First-principles data

[Hartree-Fock] tetragonal CZTSe (I-42m, tetragonal), Rh_{Cu}, 25% Rh doping: total magnetization of the cell = 2 μ_B, highest spin magnetic moment among all atomic sites = 1.720 μ_B
[r²SCAN] K2ZnSi2O6 (C2221), P substituting for O (site 4 of 4), 1 in 24: total magnetization of the cell = 1 μ_B, highest spin magnetic moment among all atomic sites = 0.410 μ_B
[GGA-PBEsol] rhombohedral CoFe₃Nb₂ (R-3m, rhombohedral), Ni_{Fe}, on 1 of 12 sublattice sites (remark: doubtful): total magnetization of the cell = 10.95 μ_B
[SOGGA] trigonal MgS₂Se₂Zn₃ (P3m1, trigonal), Znᵢ×, 64-atom simulation cell (remark: doubtful): total magnetization of the cell = 0.190 μ_B, highest spin magnetic moment among all atomic sites = 0.046 μ_B
[GGA-PBEsol] ClH₂La, V_{La}× in a sheet, 72-atom simulation cell: total magnetization of the cell = 1 μ_B, highest spin magnetic moment among all atomic sites = 0.049 μ_B
[r2SCAN+D4] Ba3SiO5 (I4/mcm), Cd substituting for Si, 1 in 4: total magnetization of the cell = 2 μ_B, highest spin magnetic moment among all atomic sites = 0.332 μ_B
[rVV10] beta-PbO (Pbcm), Re substituting for Pb, 1 in 16 (remark: doubtful: the moment doesn't fit the electron count, so bands are partly filled on this k-mesh): total magnetization of the cell = 0.852 μ_B, highest spin magnetic moment among all atomic sites = 0.057 μ_B
[DFT-LDA] orthorhombic aluminum tetraoxycarbide (Cmc2₁, orthorhombic), Br_{O} (site 2 of 3), on 1 of 16 sublattice sites (remark: doubtful: the moment doesn't fit the electron count, so bands are partly filled on this k-mesh): total magnetization of the cell = 0.775 μ_B, highest spin magnetic moment among all atomic sites = 0.059 μ_B
[r²SCAN] titanite-type AlCaFO₄Si, Bi_{Si}, on 1 of 4 sublattice sites: total magnetization of the cell = 1 μ_B, highest spin magnetic moment among all atomic sites = 0.252 μ_B
[GGA-PBEsol] monoclinic Li₂S₃U (C2/m, monoclinic), V_{Li}× (site 2 of 3), 36-atom simulation cell: total magnetization of the cell = 11 μ_B, highest spin magnetic moment among all atomic sites = 1.686 μ_B
[GGA-PBEsol] triclinic Cu₃Ge₅K₂O₁₄ (P-1, triclinic), In_{Ge} (site 3 of 3), on 1 of 5 sublattice sites: total magnetization of the cell = 2 μ_B, highest spin magnetic moment among all atomic sites = 0.516 μ_B
[r²SCAN] rhombohedral B₂MnO₆Sr (R-3, rhombohedral), V_{B}×, 40-atom simulation cell (remark: doubtful): total magnetization of the cell = 9 μ_B, highest spin magnetic moment among all atomic sites = 2.673 μ_B
[r2SCAN+D3(BJ)] rhombohedral Ga₂In₅P₇ (R3m, rhombohedral), Sn_{Ga} (site 1 of 2), on 1 of 6 sublattice sites (remark: doubtful): total magnetization of the cell = 0.375 μ_B, highest spin magnetic moment among all atomic sites = 0.060 μ_B
[r²SCAN] rhombohedral FeLa₂LiO₆ (R-3, rhombohedral), Re_{Fe}, on 1 of 4 sublattice sites (remark: not the ground state): total magnetization of the cell = 7 μ_B, highest spin magnetic moment among all atomic sites = 1.993 μ_B
[r2SCAN+rVV10] orthorhombic K₂LiSb (Cmcm, orthorhombic), V_{Sb}×, 32-atom simulation cell: total magnetization of the cell = 1 μ_B, highest spin magnetic moment among all atomic sites = 0.061 μ_B
[r²SCAN] trigonal CrCs₂I₆Li (P-3m1, trigonal), Oᵢ×, 30-atom simulation cell: total magnetization of the cell = 11 μ_B, highest spin magnetic moment among all atomic sites = 3.228 μ_B
[r2SCAN+D3(BJ)-ATM] sillimanite (Al₂O₅Si) (Pnma, orthorhombic), As_{Si}, on 1 of 4 sublattice sites: total magnetization of the cell = 1 μ_B, highest spin magnetic moment among all atomic sites = 0.211 μ_B
[GGA-PBEsol] tetragonal BaLi₂O₄Ti (I-42m, tetragonal), Ti_{Li}×, 32-atom simulation cell: total magnetization of the cell = 1 μ_B, highest spin magnetic moment among all atomic sites = 0.383 μ_B
[DFT-LDA] tetragonal Cu₈Ti (I4/mmm, tetragonal), Mn_{Cu} (next to 10 Cu and 2 Ti), on 1 of 24 sublattice sites (remark: doubtful): total magnetization of the cell = 1.393 μ_B
[DFT-LDA] monoclinic Al₄GaIn₃P₈ (Pm, monoclinic), V_{P}× (site 2 of 8), 32-atom simulation cell (remark: doubtful): total magnetization of the cell = 0.001 μ_B, highest spin magnetic moment among all atomic sites = 0.000 μ_B
[r2SCAN+D3(BJ)-ATM] Mg2CuGaS4 (I-42m), As substituting for S, 1 in 16: total magnetization of the cell = 1 μ_B, highest spin magnetic moment among all atomic sites = 0.238 μ_B
[PBEsol+D3(BJ)] CaBiO3 (R3), Na substituting for Ca (site 2 of 2), 12.5% Na: total magnetization of the cell = 0.976 μ_B, highest spin magnetic moment among all atomic sites = 0.060 μ_B
[r2SCAN+D3(BJ)] 3R-gallium selenide, In_{Se} (site 2 of 2), on 1 of 14 sublattice sites: total magnetization of the cell = 1 μ_B, highest spin magnetic moment among all atomic sites = 0.118 μ_B
[r²SCAN] trigonal AlGa₆InN₈ (P3m1, trigonal), V_{Ga}× (site 2 of 6), 48-atom simulation cell: total magnetization of the cell = 3 μ_B, highest spin magnetic moment among all atomic sites = 0.593 μ_B
[TASK] tetragonal GeO₈Zr₃ (I-42m, tetragonal), Mo_{Zr} (8-fold site), on 1 of 6 sublattice sites: total magnetization of the cell = 2.002 μ_B, highest spin magnetic moment among all atomic sites = 1.813 μ_B
[LDA+U] monoclinic BiF₅Ni (C2/c, monoclinic), O_{F} (site 1 of 3), on 1 of 20 sublattice sites (remark: not the ground state): total magnetization of the cell = 9 μ_B, highest spin magnetic moment among all atomic sites = 1.873 μ_B
[GGA-PBEsol] tetragonal BiMnNa (P4/nmm, tetragonal), Ge_{Bi}, on 1 of 8 sublattice sites (remark: doubtful): total magnetization of the cell = 0.116 μ_B, highest spin magnetic moment among all atomic sites = 3.781 μ_B
[r²SCAN] zinc silicate phase II, Cr_{Si}, on 1 of 4 sublattice sites: total magnetization of the cell = 2 μ_B, highest spin magnetic moment among all atomic sites = 1.615 μ_B
[GGA-PBEsol] monoclinic NiO₆PoSr₂ (C2/m, monoclinic), N_{O} (5-fold site), on 1 of 18 sublattice sites (remark: doubtful: the moment doesn't fit the electron count, so bands are partly filled on this k-mesh): total magnetization of the cell = 0.874 μ_B, highest spin magnetic moment among all atomic sites = 0.356 μ_B
[AM05] monoclinic AlCsF₄H₄O₂ (C2/c, monoclinic), V_{F}× (site 1 of 2), 24-atom simulation cell: total magnetization of the cell = 1 μ_B, highest spin magnetic moment among all atomic sites = 0.070 μ_B
[GGA-PBEsol] orthorhombic Fe₂OSe₂Sr (Pmmn, orthorhombic), Na_{Sr}, on 1 of 4 sublattice sites (remark: not the ground state; doubtful: the moment doesn't fit the electron count, so bands are partly filled on this k-mesh): total magnetization of the cell = 24.69 μ_B, highest spin magnetic moment among all atomic sites = 2.630 μ_B
[r2SCAN+rVV10] Ca2CrNbO6 (P21/c), neutral Cr vacancy, 40-atom cell (remark: not the ground state): total magnetization of the cell = 6 μ_B, highest spin magnetic moment among all atomic sites = 1.798 μ_B